DFT results

crystal  case  theory  remark  energy of reaction with all species adsorbed separately [eV]
the reaction CH3C(C)CH* → CH2C(C)CH* + H* on Al/Cu-terminated θ-CuAl2(101)  -  r²SCAN+rVV10//rev-vdW-DF2  not checked against measurements  0.37
CHCHCHCHCCHCH(ads) → CHCHCCHCHCHC(ads) + H(ads) on NiSi(010) (Ni/Si termination, b < a < c)  -  rev-vdW-DF2  not checked against measurements; the surface itself rearranges  -0.76
decomposition of surface-bound CH$_3$OH to surface-bound CH$_3$O and H on Ir(211) with 12.8 coadsorbed F atoms per nm²  surface cell area 1.09 nm²  optB88-vdW//rev-vdW-DF2  not checked against measurements; the layer rearranges into a higher form than its reference, and a lower one may exist  1.27
step SiHCl$_3$* → SiHCl$_2$* + Cl* on Si-precovered CsCl-type RuSi(110) (Ru/Si termination, 14.4 Si nm⁻²)  surface cell area 0.97 nm²  optB88-vdW//rev-vdW-DF2  not checked against measurements; the surface itself rearranges  -0.68